DFT results

MgIrGa (I212121)
functional: r2SCAN
elastic tensor component C44: 85.1 GPa
elastic tensor component C55: 79.2 GPa
elastic tensor component C66: 39.3 GPa

AgRu2Sc8 (No. 44), 99Ru Mössbauer effect
functional: r2SCAN
δ(Ru) relative to metallic Ru: 0.17 mm/s
Mössbauer quadrupole coupling of ruthenium: 0.92 mm/s
Vzz(Ru): 11.8 ×10²¹ V/m²
Ru-site field-gradient asymmetry parameter: 0.48